First-principles data

When triclinic Bi2O5S [P1, No. 1] is calculated with DFT-r2SCAN (remark: signs depend on the cell's orientation), the e11 component of the piezoelectric stress tensor is -1.89 C/m², the e12 component of the piezoelectric stress tensor is -0.67 C/m², the e13 component of the piezoelectric stress tensor is -0.52 C/m², the e14 component of the piezoelectric stress tensor is -0.13 C/m², the e15 component of the piezoelectric stress tensor is 0.39 C/m² and the e16 component of the piezoelectric stress tensor is 1.58 C/m².

We ran r2SCAN + SOC on Zr2FePdSb2 [I-42d] (remark: The undoped crystal's own electrons and holes change the coefficient by 10 μV/K or more up to 10¹⁸ per cm³ at 600 K and up to 10¹⁹ at 900 K, and the second set's often at heavier doping and lower temperature too. Those values, of which some even have their sign reversed, hang on the gap, and on giving electrons and holes the same relaxation time. HSE06 gives these bands a gap of 1.12 eV) and found that its Sa (undoped, 600 K) is -41 μV K⁻¹, its Sa (undoped, 900 K) is -32 μV K⁻¹, its intrinsic Seebeck coefficient along the c axis at 600 K is -663 μV K⁻¹ and its intrinsic Seebeck coefficient along the c axis at 900 K is -458 μV K⁻¹.

We ran HSE06 + SOC on electrons in MgHgS2 [R3m] and found that its Seebeck coefficient at room temperature and a carrier concentration of 1e+18 cm⁻³ is -266 μV K⁻¹, its Seebeck coefficient at room temperature and a carrier concentration of 1e+19 cm⁻³ is -102 μV K⁻¹ and its Seebeck coefficient at room temperature and a carrier concentration of 1e+20 cm⁻³ is -27 μV K⁻¹.

We ran DFT-r2SCAN on monoclinic Ba5Nb2O11 [C2/c, No. 15] and found that its atomic volume is 16.2 Å^3/atom.